DFT results

Compound	Space group	Case	Functional	Remark	Activation energy of diffusion at a fixed vacancy concentration [eV]
orthorhombic titanium monosilicide	Pnma, No. 62	vacancy-mediated migration of palladium, substituting for Ti, with an Ti vacancy partner, cell setting b < c < a	RPBE on r²SCAN geometries	the same calculation in r2SCAN missed its lab check	2.65
cubic ruthenium aluminide	Pm3̄m, No. 221	vacancy-mediated migration of chromium, occupying the Ru lattice site, associated with a missing Ru atom	r2SCAN	this method missed its lab check; an upper bound	2.11
cubic nickel monoaluminide	Pm3̄m, No. 221	vacancy-mediated migration of rhenium, occupying the Al lattice site, associated with a missing Al atom	RPBE on r²SCAN geometries	the same calculation in r2SCAN missed its lab check; an upper bound	1.61
hexagonal vanadium aluminum carbide	P6₃/mmc, No. 194	vacancy-mediated migration of hafnium, occupying the Al lattice site, associated with a missing Al atom	PBEsol on r²SCAN geometries	the same calculation in r2SCAN missed its lab check	0.86
tetragonal iridium oxide	P4₂/mnm, No. 136	vacancy-mediated migration of hafnium, occupying the Ir lattice site, associated with a missing Ir atom	r2SCAN	this method missed its lab check; a structure wasn't relaxed in its final electronic state	4.79
hexagonal tungsten carbide	P6̄m2, No. 187	vacancy-mediated migration of gold, occupying the C lattice site, associated with a missing C atom	PBEsol on r²SCAN geometries	the same calculation in r2SCAN missed its lab check; an upper bound	3.01
trigonal divanadium nitride	P3̄1m, No. 162	vacancy-mediated migration of tantalum, occupying the V lattice site, associated with a missing V atom	PBEsol on r²SCAN geometries	the same calculation in r2SCAN missed its lab check	2.67
hexagonal vanadium nitride	P6̄m2, No. 187	vacancy-mediated migration of beryllium, occupying the V lattice site, associated with a missing V atom	r2SCAN	this method missed its lab check; a structure wasn't relaxed in its final electronic state	1.44
trigonal ditantalum nitride	P3̄1m, No. 162	vacancy-mediated migration of lanthanum, occupying the Ta lattice site, associated with a missing Ta atom	optB86b-vdW on r²SCAN geometries	the same calculation in r2SCAN missed its lab check	3.25
tetragonal copper dialuminide	I4/mcm, No. 140	vacancy-mediated migration of cobalt, starting from Co_Al + V_Al, lowest-energy pair with Co moved to the Cu site	optB86b-vdW on r²SCAN geometries	the same calculation in r2SCAN missed its lab check	0.64
hexagonal tantalum diboride	P6/mmm, No. 191	vacancy-mediated migration of molybdenum, occupying the Ta lattice site, associated with a missing Ta atom	RPBE on r²SCAN geometries	the same calculation in r2SCAN missed its lab check	5.35
cubic zirconium carbide	Fm3̄m, No. 225	vacancy-mediated migration of rhodium, occupying the C lattice site, associated with a missing C atom	RPBE on r²SCAN geometries	the same calculation in r2SCAN missed its lab check	2.13